Compound  Symmetry  Case  Method  Remark  Result
Al₃AgTi₂  R3̄m, #166  neutral silver vacancy (V_{Ag}), 24-atom supercell  r²SCAN  -  density of states N(E) averaged over approximately E_F ± 0.4 eV 0.497 states/eV per atom; spin polarization near the Fermi level -27.08 %
Nb2Sn2S7Se  P3m1  -  BEEF-vdW  -  density of states N(E) averaged over approximately E_F ± 0.4 eV 0.344 states/eV per atom
skutterudite Ru₄BaSb₁₂  -  platinum atom occupying a ruthenium lattice site (Pt_{Ru}), 1/8 substitution  r²SCAN  -  density of states N(E) averaged over approximately E_F ± 0.4 eV 0.448 states/eV per atom
AgAu₅  P6̄m2, #187  -  LDA  doubtful  density of states N(E) averaged over approximately E_F ± 0.4 eV 0.297 states/eV per atom
Ti₂LaBa₂O₇  I4/mmm, #139  -  WC  -  density of states N(E) averaged over approximately E_F ± 0.4 eV 0.295 states/eV per atom
Ru₇Nb₆Ta  P1̄, #2  tungsten atom occupying a niobium lattice site (W_{Nb}) (8-fold site), 1/12 substitution  HSEsol  -  density of states N(E) averaged over approximately E_F ± 0.4 eV 0.310 states/eV per atom
AlCuY  P6̄2m, #189  -  r2SCAN+rVV10  -  density of states N(E) averaged over approximately E_F ± 0.4 eV 0.501 states/eV per atom
AuCoRh₂La₆  R3, #146  palladium atom occupying a rhodium lattice site (Pd_{Rh}) (next to 1 Au and 6 La), 1/8 substitution  r²SCAN  -  density of states N(E) averaged over approximately E_F ± 0.4 eV 0.829 states/eV per atom
Ta₅Ti  P2₁/m, #11  -  PBEsol  -  density of states N(E) averaged over approximately E_F ± 0.4 eV 1.426 states/eV per atom
Sn₆Si₅C  Cm, #8  -  MS-PBEl  -  density of states N(E) averaged over approximately E_F ± 0.4 eV 0.110 states/eV per atom
Ta₄N₅  I4/m, #87  selenium atom occupying a nitrogen lattice site (Se_{N}) (5-fold site), 1/20 substitution  HSE06  -  density of states N(E) averaged over approximately E_F ± 0.4 eV 0.141 states/eV per atom
Heusler AlCo₂Ta  -  antimony atom occupying a cobalt lattice site (Sb_{Co}), 1/16 substitution  PBEsol  -  density of states N(E) averaged over approximately E_F ± 0.4 eV 0.664 states/eV per atom; spin polarization near the Fermi level -23.84 %; total spin moment per cell 13.26 μB; maximum site-projected spin moment 0.965 μB
GaRh₈Y₃  Cm, #8  neutral yttrium vacancy (V_{Y}) (next to 3 Ga, 12 Rh and 1 Y), 36-atom supercell  SG4  -  density of states N(E) averaged over approximately E_F ± 0.4 eV 0.877 states/eV per atom
FeCa₆N₅  P6₃/mcm, #193  neutral nitrogen self-interstitial (Nᵢ), 24-atom supercell  AM05  -  density of states N(E) averaged over approximately E_F ± 0.4 eV 0.309 states/eV per atom; spin polarization near the Fermi level -6.95 %; total spin moment per cell 4.227 μB; maximum site-projected spin moment 1.794 μB
La3AuAl3Si2  P31m  -  MS2  -  density of states N(E) averaged over approximately E_F ± 0.4 eV 0.437 states/eV per atom
Sn₂In₇Ag₃  P3m1, #156  neutral indium-on-tin antisite defect (In_{Sn}) (next to 3 Ag, 3 In and 6 Sn), 36-atom supercell  N12  -  density of states N(E) averaged over approximately E_F ± 0.4 eV 0.397 states/eV per atom
SnPd₅  R32, #155  -  HSE06  -  density of states N(E) averaged over approximately E_F ± 0.4 eV 0.458 states/eV per atom
Bi₂In₂Sr₂As  C2/m, #12  neutral arsenic vacancy (V_{As}), 28-atom supercell  SCAN+rVV10  -  density of states N(E) averaged over approximately E_F ± 0.4 eV 0.370 states/eV per atom
Co₇PdSi₂Ge₂  Pm, #6  neutral cobalt vacancy (V_{Co}) (site 7 of 7), 24-atom supercell  r2SCAN+rVV10  -  density of states N(E) averaged over approximately E_F ± 0.4 eV 0.549 states/eV per atom; spin polarization near the Fermi level -32.96 %; total spin moment per cell 10.77 μB; maximum site-projected spin moment 1.779 μB
Zr₂Si (dizirconium silicide)  I4/mcm, #140  cobalt atom occupying a silicon lattice site (Co_{Si}), 1/8 substitution  BEEF-vdW  -  density of states N(E) averaged over approximately E_F ± 0.4 eV 0.824 states/eV per atom
AgZnBi  C2/m  Sb substituting for Zn, 1 in 8  r²SCAN  -  density of states N(E) averaged over approximately E_F ± 0.4 eV 0.285 states/eV per atom
Nb3Mo5  Im-3m  Sn substituting for Nb, 1 in 12  HSEsol  -  density of states N(E) averaged over approximately E_F ± 0.4 eV 0.546 states/eV per atom
BaLaZn4  P6/mmm  -  PBEsol  -  density of states N(E) averaged over approximately E_F ± 0.4 eV 0.766 states/eV per atom; arithmetic mean of the Voigt and Reuss shear moduli 12.92 GPa; modulus of elasticity (Hill average) 35.07 GPa; elastic constant C11 78.75 GPa; elastic constant C12 40.90 GPa; elastic constant C13 21.40 GPa
AlRh₃La₂  R3̄m, #166  neutral rhodium-on-lanthanum antisite defect (Rh_{La}), 24-atom supercell  r²SCAN  -  density of states N(E) averaged over approximately E_F ± 0.4 eV 0.474 states/eV per atom
GaPt₂Mg  P6₃/mmc, #194  -  r²SCAN  -  density of states N(E) averaged over approximately E_F ± 0.4 eV 0.367 states/eV per atom
LaTe2S  -  sheet  PBEsol  -  density of states N(E) averaged over approximately E_F ± 0.4 eV 0.169 states/eV per atom
NbTaTi  P3m1, #156  tungsten atom occupying a titanium lattice site (W_{Ti}), 1/9 substitution  HSE06  -  density of states N(E) averaged over approximately E_F ± 0.4 eV 1.059 states/eV per atom
W₂V₅Ti  I4/mmm, #139  -  PBEsol  -  density of states N(E) averaged over approximately E_F ± 0.4 eV 1.381 states/eV per atom
Sn₃GaCuO₈  Cm, #8  neutral copper-on-tin antisite defect (Cu_{Sn}) (site 1 of 2), 26-atom supercell  HSE06  doubtful: the run may have ended in a false, metastable or unconverged electronic or spin state  density of states N(E) averaged over approximately E_F ± 0.4 eV 0.198 states/eV per atom
PdLa₄PS₂  P2/m, #10  -  LAK  -  density of states N(E) averaged over approximately E_F ± 0.4 eV 0.614 states/eV per atom
AgZrHf  P4/nmm, #129  neutral zirconium vacancy (V_{Zr}), 24-atom supercell  PBEsol  -  density of states N(E) averaged over approximately E_F ± 0.4 eV 0.957 states/eV per atom
Ir3Sn7  Im-3m  Pt substituting for Ir, 1 in 12  PBEsol  -  density of states N(E) averaged over approximately E_F ± 0.4 eV 0.348 states/eV per atom